Computed values

Compound  Case  Method  Remark  κL at 300 K with 1 × 10¹⁷ defects/cm³ [W/(m·K)]  Lattice component of the thermal conductivity at 300 K with 1 × 10¹⁸ defects per cm³ [W/(m·K)]  κ_lat(300 K) at a defect concentration of 1×10¹⁹ cm⁻³ [W/(m·K)]  kph (300 K, defect conc. 1e20 cm⁻³) [W/(m·K)]
4H-CSi  Al dopant on a C site, hexagonal C position in the 4H lattice, charge q = +1, 2 unpaired e⁻, free-carrier scattering omitted, directional avg.  r2SCAN + T-matrix and Boltzmann transport  this method missed its lab check on dopants that give free carriers; the defect's scattering is probably a little low; leaves out scattering by the defect's spin or reorientation  426  405  309  159